According to r²SCAN+rVV10, C20H20N2O8Zn (No. 2) has an elastic constant (C45) of -3.6 GPa, an elastic constant (C46) of -0.5 GPa and an elastic constant (C56) of -0.4 GPa.